Calculated properties

formula  system  functional  remark  result
AlN(0001), with NH2 on three in four of the top Al atoms and NH3 on the rest  reaction N-H* + MoO2Cl2 → N-MoOCl2(OH)*, 1.00 nm² cell  ωB97M-V//r²SCAN+rVV10  not checked against measurements; other bonds change too; the polar slab has an unscreened field  reaction energy from the separated reactants to the adsorbed products, with the surface annealed -1.13 eV
bare TiN(100)  reaction SiMe(NMe2)3 → C7H20N3Si* + H* (by C-H scission, with the H going to the surface's N; SiMe(NMe2)3 = tris(dimethylamino)(methyl)silane), 1.16 nm² cell  optB88-vdW//r²SCAN+rVV10  not checked against measurements  ΔE_rxn (separated reactants → adsorbed products) -0.27 eV
the reaction H2* → 2 H* on Mo(110) precovered with 10.7 O per nm²  1.12 nm² cell  rev-vdW-DF2  not checked against measurements; the layer rearranges into a lower form than its reference; the layer has a lower arrangement that the search missed  ΔrE for separately adsorbed species -0.70 eV
Rh(111): cyclo[C(CF3)CHC(CF3)OSiHO]* → cyclo[C(CF3)CHC(CF3)OSiO]* + H*  -  optB88-vdW//rev-vdW-DF2  not checked against measurements  ΔrE for separately adsorbed species 0.22 eV
H-terminated Si(110) (one H per surface Si atom)  etch step (*Si)(*SiH)SiF2 + H2O2(g) → (*Si)SiF2(OH) + *SiH(OH) (H2O2 breaking the Si-Si chain bond; once the site has reacted with 1 HF), supercell cross-section 1.25 nm²  RPBE//r²SCAN+rVV10  not checked against measurements  energy of the product state with respect to the non-interacting reactants -3.48 eV; ΔEr for the best of the sites examined (separated reactants to product) -3.55 eV
*CH3CO → *CH3C + *O on the Al/Rh-terminated RhAl(110) facet  -  RPBE//rev-vdW-DF2  not checked against measurements  ΔrE for separately adsorbed species 0.26 eV
otherwise clean 2×1 surface of fully strained Si0.5Ge0.5(001) on Si, in-plane strain −2.0%  reaction SiH2* → SiH* + H* (decomposition of an adsorbed fragment; the group's H moves to a surface Si atom that is two bonds from its site) bridging the two atoms of one dimer (Si and Si), periodic surface cell, 2.36 nm²  r²SCAN+rVV10  not checked against measurements; one random arrangement of the alloy  ΔE_rxn 0.12 eV
bond scission in CH3CH2CH3* yielding CH3CH2CH2* + H* on Si-terminated HfSi(210) (axes chosen so that b < c < a)  -  r²SCAN+rVV10//rev-vdW-DF2  not checked against measurements  ΔrE for separately adsorbed species 0.63 eV
splitting of CCHCC* into co-products CHC* and C2* on the (0001) face of cobalt  -  r²SCAN+rVV10//rev-vdW-DF2  not checked against measurements; its magnetic state may differ from rev-vdW-DF2's  ΔrE for separately adsorbed species 0.07 eV
the reaction CHOH* → HCO* + H* on Co/Si-terminated CoSi2(110)  -  rev-vdW-DF2  not checked against measurements  ΔrE for separately adsorbed species -0.35 eV
*CH3O → *CH3 + *O on Al3Ta(110) (Al-terminated)  -  rev-vdW-DF2  not checked against measurements  ΔrE for separately adsorbed species -0.79 eV
ZnCl* → Zn* + Cl* on W(110)  -  optB88-vdW//rev-vdW-DF2  this method puts whole depositions too far uphill  ΔrE for separately adsorbed species -0.46 eV
decomposition of surface-bound Ni(CH2CHCH) to Ni* and CH2CHCH* on Si-terminated NiSi2 (111)  -  rev-vdW-DF2  this method puts whole depositions too far uphill  ΔrE for separately adsorbed species -0.36 eV
amorphous SiO2 with 4.1 OH per 100 Å² of surface  reaction O-H* + MoCp2H2 → O-MoH2(C5H5)* + CpH (MoCp2H2 = bis(cyclopentadienyl)dihydridomolybdenum), simulation cell cross-section 1.45 nm²  optB88-vdW//r²SCAN+rVV10  not checked against measurements; one patch of a glass that a learned potential made; the reference surface relaxed to a lower form; the slab has a lower form  ΔE_rxn (separated reactants → adsorbed products) -0.78 eV; ΔEr for non-interacting reactants going to non-interacting products 0.87 eV; energy required to desorb the gaseous product 1.65 eV
surface reaction RhCl(CO)(a) → RhCl(a) + CO(a) on Si-terminated MnP-structured RhSi(011) (axes b < a < c)  -  r²SCAN+rVV10//rev-vdW-DF2  this method puts whole depositions too far uphill  ΔrE for separately adsorbed species 0.70 eV
reaction tmeda* → CH3N(CH3)CH2CHN(CH3)CH3* + H* on Ni(111)  tmeda: tetramethylethylenediamine  r²SCAN+rVV10//rev-vdW-DF2  not checked against measurements  ΔrE for separately adsorbed species -0.23 eV
the reaction SiH3Cl* → SiH2Cl* + H* on Si/Ti-terminated C54-TiSi2(131) (axes a < b < c)  -  r²SCAN+rVV10//rev-vdW-DF2  not checked against measurements  ΔrE for separately adsorbed species -0.38 eV
reaction NH3* + O* → NH2* + OH* on Ir(111) precovered with 7.8 O per nm²  cell cross-section 1.03 nm^2  optB88-vdW//rev-vdW-DF2  not checked against measurements  ΔrE for separately adsorbed species 0.77 eV
amorphous Al2O3 with 7.2 OH per 100 Å² of surface  reaction O-H* + MoCl5 → O-MoCl4* + HCl at a full inhibitor layer of hexanethiol (bound by HexSH + OH* → C6H13S* + H2O; 4.5 per nm²), simulation cell cross-section 1.11 nm²  HSE06-D3(BJ)//r²SCAN+rVV10  not checked against measurements; one patch of a glass that a learned potential made; the slab has a lower form  ΔEr for non-interacting reactants going to non-interacting products 0.19 eV
step in which adsorbed Ir(CH3)F5 and adsorbed H react to give adsorbed IrF5 and adsorbed CH4 on Al/Ir-terminated IrAl(110)  -  r²SCAN+rVV10//rev-vdW-DF2  this method puts whole depositions too far uphill  ΔrE for separately adsorbed species -0.95 eV
clean Cu(111) surface  reaction HfCl4 → HfCl3* + Cl* at a full inhibitor layer of benzotriazole (bound by benzotriazole → C6H4N3* + ½ H2; 4.7 per nm²), simulation cell cross-section 1.48 nm²  r²SCAN+rVV10  not checked against measurements  ΔE_rxn (separated reactants → adsorbed products) 1.83 eV
dissociation of adsorbed CH2NCH into adsorbed CH2N and CH on the Si-terminated (112) surface of tetragonal MoSi2  -  RPBE//rev-vdW-DF2  not checked against measurements; the surface itself rearranges  ΔrE for separately adsorbed species -0.46 eV
reaction AlI2* + CoCl2* → AlClI2* + CoCl* on the Al/Co-terminated CoAl(110) surface  -  optB88-vdW//rev-vdW-DF2  this method puts whole depositions too far uphill; a bond is so stretched that an adsorbate may be little more than its pieces; an adsorbate has partly split; the program warned about an electronic state  ΔrE for separately adsorbed species -0.71 eV
a-TiO2  reaction Ti-O + H2O → Ti-OH + H-O of one molecule with one Ti-O bond, lowest among the bonds of this kind examined  PBE0-D3(BJ) on r²SCAN+rVV10 geometries  the same calculation in r2SCAN+rVV10 missed its lab check on reaction energies; a learned potential made the glass; the search is unsure in glasses with a metal; the attacked bond doesn't fully break  product-state energy with the free molecule plus empty glass as the zero of energy (negative = more stable) -0.76 eV